Calculated properties

InAl2NAs2 (Cm) was studied in DFT-r2SCAN, where its a-axis length equals 12.69 Å, its lattice constant b equals 3.743 Å and its lattice parameter c equals 5.324 Å. Within DFT-r2SCAN, a neutral V(Zr) center (17-fold site) in Zr5BSn3 (P63/mcm) (supercell of 36 atoms) is found to have a largest atomic shift in the host crystal of 0.265 Å.